Q: What does DFT-PBE give for a neutral S-on-Sn antisite in Pb3SnS4 (P4/mmm) (32-atom cell) (remark: doubtful: the moment doesn't fit the electron count, so bands are partly filled on this k-mesh)?
A: The net spin magnetisation per cell is 1.798 Bohr magnetons and the maximum site-projected spin moment is 0.773 Bohr magnetons.

Task: estimate the DFT-r2SCAN result for a Pb substitutional on Al in CdInAlO$_{4}$ (R3m) (1 of 4 replaced) (remark: doubtful).
Answer: net spin magnetisation per cell 0.125 Bohr magnetons and maximum site-projected spin moment 0.024 Bohr magnetons

Q: What does DFT-HSE06 give for an In substitutional on Fe (site 2 of 3) in MnFe$_{5}$Se$_{6}$ (P$\bar{3}$m1) (20% In-doped)?
A: The net spin magnetisation per cell is 5.474 Bohr magnetons and the maximum site-projected spin moment is 4.088 Bohr magnetons.

Task: estimate the PBE+D3(BJ) result for a Sn substitutional on Al in AlIn$_{3}$S$_{6}$ (R3) (1 of 4 replaced) (remark: doubtful: the moment doesn't fit the electron count, so bands are partly filled on this k-mesh).
Answer: net spin magnetisation per cell 0.682 Bohr magnetons and maximum site-projected spin moment 0.147 Bohr magnetons

Q: What does RPBE give for an Al substitutional on Sn in ZnSnO$_{3}$ (zinc tin trioxide) (P2/c) (12.5% Al-doped) (remark: doubtful: the moment doesn't fit the electron count, so bands are partly filled on this k-mesh)?
A: The net spin magnetisation per cell is 0.869 Bohr magnetons and the maximum site-projected spin moment is 0.193 Bohr magnetons.

Q: What does r2SCAN+D4 give for a Cl substitutional on Se (site 3 of 4) in AlGaP$_{2}$Se$_{8}$ (C2) (12.5% Cl-doped)?
A: The net spin magnetisation per cell is 1 Bohr magnetons and the maximum site-projected spin moment is 0.165 Bohr magnetons.

Task: estimate the DFT-r2SCAN result for a vanadium substitutional on Sn (site 1 of 2) in MgCdSn$_{2}$O$_{6}$ (R3) (1 of 8 replaced).
Answer: net spin magnetisation per cell 1 Bohr magnetons and maximum site-projected spin moment 0.786 Bohr magnetons

Task: estimate the DFT-PBEsol result for a neutral Se vacancy in Pb$_{4}$S$_{3}$Se (R$\bar{3}$m) (supercell size: 32 atoms) (remark: doubtful).
Answer: net spin magnetisation per cell 0.218 Bohr magnetons and maximum site-projected spin moment 0.015 Bohr magnetons

Task: estimate the revTPSS result for the neutral Li interstitial in pyrite-type magnesium dioxide (supercell size: 24 atoms).
Answer: net spin magnetisation per cell 1 Bohr magnetons and maximum site-projected spin moment 0.137 Bohr magnetons

Task: estimate the PBE+D4 result for a neutral Bi vacancy (site 2 of 3) in a sheet of Bi$_{3}$SbSe$_{6}$ (supercell size: 20 atoms) (remark: doubtful).
Answer: net spin magnetisation per cell 0.000 Bohr magnetons and maximum site-projected spin moment 0.000 Bohr magnetons

Q: What does DFT-PBE give for a neutral Mg vacancy (site 1 of 3) in Mg$_{3}$CdZn$_{2}$O$_{6}$ (Pm) (supercell size: 24 atoms)?
A: The net spin magnetisation per cell is 1.999 Bohr magnetons and the maximum site-projected spin moment is 0.382 Bohr magnetons.

Task: estimate the DFT (LDA) result for a neutral Bi vacancy (site 1 of 2) in PbBi$_{2}$ZrO$_{6}$ (R3) (supercell size: 30 atoms) (remark: doubtful).
Answer: net spin magnetisation per cell 0.017 Bohr magnetons and maximum site-projected spin moment 0.003 Bohr magnetons